{"compound": "calcium silver germanide (Ca2AgGe)", "space_group": "Fm-3m", "method": "r2SCAN meta-GGA", "reflectance (450 nm) [%]": 55, "reflectance (550 nm) [%]": 52, "reflectance (633 nm) [%]": 55, "reflectance (650 nm) [%]": 54}
{"compound": "Ca2Rh2Tl3", "space_group": "C2/m", "method": "r2SCAN meta-GGA", "reflectance (450 nm) [%]": 51, "reflectance (550 nm) [%]": 51, "reflectance (633 nm) [%]": 54, "reflectance (650 nm) [%]": 54}
{"compound": "Y3NiPt2Zn3 intermetallic", "space_group": "P-62m", "method": "r2SCAN meta-GGA", "reflectance (450 nm) [%]": 53, "reflectance (550 nm) [%]": 57, "reflectance (633 nm) [%]": 48, "reflectance (650 nm) [%]": 49}
{"compound": "RhIrPt intermetallic", "space_group": "I4mm", "method": "r2SCAN meta-GGA", "reflectance (450 nm) [%]": 75, "reflectance (550 nm) [%]": 78, "reflectance (633 nm) [%]": 78, "reflectance (650 nm) [%]": 78}
{"compound": "MgPd2 intermetallic", "space_group": "I4/mmm", "method": "r2SCAN meta-GGA", "reflectance (450 nm) [%]": 49, "reflectance (550 nm) [%]": 54, "reflectance (633 nm) [%]": 59, "reflectance (650 nm) [%]": 59}
{"compound": "ScRhCuZn intermetallic", "space_group": "F-43m", "method": "r2SCAN meta-GGA", "reflectance (450 nm) [%]": 43, "reflectance (550 nm) [%]": 43, "reflectance (633 nm) [%]": 48, "reflectance (650 nm) [%]": 50}
{"compound": "MnNi5Al4", "space_group": "P4/mmm", "method": "r2SCAN meta-GGA", "reflectance (450 nm) [%]": 41, "reflectance (550 nm) [%]": 40, "reflectance (633 nm) [%]": 45, "reflectance (650 nm) [%]": 47}
{"compound": "FeAgAl2", "space_group": "P4/mmm", "method": "r2SCAN meta-GGA", "reflectance (450 nm) [%]": 49, "reflectance (550 nm) [%]": 43, "reflectance (633 nm) [%]": 52, "reflectance (650 nm) [%]": 54}
{"compound": "Ni12GeB5", "space_group": "Immm", "method": "r2SCAN meta-GGA", "reflectance (450 nm) [%]": 54, "reflectance (550 nm) [%]": 59, "reflectance (633 nm) [%]": 61, "reflectance (650 nm) [%]": 61}
{"compound": "IrPdIn2", "space_group": "P4/mmm", "method": "r2SCAN meta-GGA", "reflectance (450 nm) [%]": 40, "reflectance (550 nm) [%]": 41, "reflectance (633 nm) [%]": 49, "reflectance (650 nm) [%]": 51}
{"compound": "Pu3Pb intermetallic", "space_group": "Pm-3m", "method": "r2SCAN meta-GGA", "reflectance (450 nm) [%]": 51, "reflectance (550 nm) [%]": 59, "reflectance (633 nm) [%]": 56, "reflectance (650 nm) [%]": 56}
{"compound": "ScRhSn intermetallic", "space_group": "P-62m", "method": "r2SCAN meta-GGA", "reflectance (450 nm) [%]": 46, "reflectance (550 nm) [%]": 50, "reflectance (633 nm) [%]": 50, "reflectance (650 nm) [%]": 49}